LAK ΔSCF on r2SCAN geometries predicts that an In atom (with a share of the trapped electrons; neighbours O at 2.19, 2.21, 2.27 and 2.40 Å; nearest metal Zn at 3.09 Å; 2.66 Å from the defect) at interstitial H (charge -1; as a hydroxyl; nearest metals Ga at 2.3 Å, Ga at 2.4 Å, Zn at 2.4 Å, In at 2.6 Å and Zn at 2.7 Å) in amorphous InGaZnO4 (remark: not checked against measurements; a learned potential made the glass; it may ionize in a larger cell; metals trap two of the electrons, and in HSE06 such forms are almost never as stable as charge +1; includes a lasting rearrangement of the glass; without the cell's charged background, about 0.2 eV higher per unit of positive charge) has an In 3d core-level shift (CLS) from the mean In binding energy in the pristine film of -0.68 eV.